First-principles data

Task: estimate the r2SCAN+rVV10 result for indium tin oxide (In2SnO5) in P1.
Answer: net spin moment 0.00 Bohr magnetons per atom

Task: estimate the r2SCAN result for zinc hafnium nitride (ZnHfN) in Pc (no spin).
Answer: ρ 11.13 g/cc, cohesive energy 5.41 eV/atom and total density of states (TDOS) at EF 0.258 per eV per atom

Q: What does r2SCAN give for Nb2O3 in C2/c?
A: The volume is 11.6 Å^3/atom.

Q: What does DFT (HSE06) give for copper indium oxide (Cu2In2O5) in P21212 (start: HSE06)?
A: The HSE06 band gap before the G0W0 quasiparticle correction is 2.45 eV.

Q: What does r2SCAN give for intermetallic Co4Pd6Pt4Be in I4/mmm?
A: The maximum local magnetic moment is 2.15 μ_B, the spontaneous magnetization is 0.59 T, the unsigned degree of spin polarisation at EF is 53 % and the energy of the lowest non-ferromagnetic order relative to the ferromagnetic state is 6 meV per magnetic atom.

Q: What does r2SCAN+rVV10 give for ScPtAs in Pnma?
A: The shear modulus is 60 GPa and the elastic modulus (E) is 160 GPa.

Q: What does r2SCAN give for GeMgN5Sc3 in Pm?
A: The ρ is 4.29 g/cc, the formation energy with respect to competing phases is 79 meV per atom, the cohesive energy is 5.68 eV/atom and the total density of states (TDOS) at EF is 0.03 per eV per atom.

Task: estimate the r2SCAN+rVV10 result for a (101)-oriented surface of mercury rhenium chloride (HgReCl6) in C2 (remark: may be polar).
Answer: surface energy 0.27 J m-2